Calculated properties

one H2S molecule on free-standing monolayer h-BN with a ten-atom hole (two fused rings) whose 8 rim atoms each carry one H (the relaxed defect's two sides differ, and one is called the upper) was studied in HSE06-D3(BJ) on r2SCAN+rVV10 geometries (remark: r2SCAN+rVV10 missed its lab check on the few such cases measured; partly strain, at r2SCAN+rVV10's lattice constant), where its energy of the penetration transition state with respect to the free gas equals 0.375 eV and its permeation barrier measured from the upper-side physisorbed state equals 0.61 eV. single CO2 on free-standing 1L 1H-MoS2 (one molecule) with a one-ring hole of three Mo and three S columns was studied in rev-vdW-DF2 on r2SCAN+rVV10 geometries (remark: r2SCAN+rVV10 missed its lab check on the few such cases measured; the empty sheet may be in a higher spin state; one such state, which may not be the lowest), where its energy relative to the free gas when chemisorbed equals -2.81 eV.